First-principles data

- CsCoC₄O₄ (space group No. 82), Cl substitutional on O (Cl_O), 1 of 16 replaced: r²SCAN total spin magnetic moment of the cell 1 μ_B, largest atomic spin magnetic moment 0.394 μ_B
- Tl2Po (space group P3), Sb substituting for Po (site 1 of 3), 11.1% Sb: LDA (remark: doubtful) total spin magnetic moment of the cell 0.000 μ_B, largest atomic spin magnetic moment 0.000 μ_B
- Bi2Sb2S3Te3 (space group P2/m), sheet, 2 layers: HISS calculated lowest direct band-gap energy E_dir 0.688 eV
- Pb₂CdSSe₂ (space group No. 44), (100)-oriented surface, film 10.3 angstroms in thickness: r²SCAN electron work function 4.4 eV
- NaAg₃Te₄O₁₄ (space group No. 12): r²SCAN mixing energy relative to Ag₂Te₂O₇ and Na₂Te₂O₇ in the Imma structure -2.908 meV/atom
- Co₃NiSi₂ (space group No. 31), neutral Co-on-Si antisite defect (Co_Si) (next to 7 Co and 3 Ni), 24-atom supercell, elemental reference states: r²SCAN defect formation enthalpy ΔH_f 1.5 eV
- Ti₃GaC (space group No. 166), Ge substitutional on Ga (Ge_Ga), 1 of 7 replaced: r2SCAN+SOC average DOS within approximately ±0.4 eV of the Fermi level 0.666 states/eV per atom
- ZrSnS₂Se₂ (space group No. 156), Cl substitutional on S (Cl_S) (next to 3 Zr), 25% Cl-doped: rSCAN calculated energy of the lowest unoccupied state relative to the highest occupied state 0.000 eV
- BeCu2Br4 (space group I-42m), (100) surface, 8.4 Å film: SCAN+rVV10 (remark: doubtful: it includes the strain energy of another functional's geometry) surface formation energy 0.2 J/m^2
- Co₃Al₄ (space group No. 166), (10-11)-oriented surface, film 10.2 angstroms in thickness: PBEsol surface formation energy 2.3 J/m^2
- ordered Sr₀.₅Ca₀.₅RhGe (space group No. 99): optB86b-vdW average DOS within approximately ±0.4 eV of the Fermi level 0.597 states/eV per atom
- Ba₃FeNb₂O₉ (space group No. 164): PBEsol average DOS within approximately ±0.4 eV of the Fermi level 0.182 states/eV per atom, spin polarization near the Fermi level -98.76 %, largest atomic spin magnetic moment 3.587 μ_B
- TiNb₃C₂N₂ (space group No. 139): PBEsol lowest optical-branch frequency at the BZ center (negative for an imaginary mode) 166.1 1/cm
- PtAgO2 (space group P2/m), (001) surface, 19.5 Å film: r²SCAN electron work function 5.7 eV
- FeW₇B₄ (space group No. 12), dopants close together: r2SCAN+rVV10 (remark: doubtful: it includes the strain energy of another functional's geometry) pair interaction energy (negative = attractive) 0.007 eV
- NiAl3 (space group Pnma), (001) surface, 12.0 Å film: r²SCAN surface formation energy 1.4 J/m^2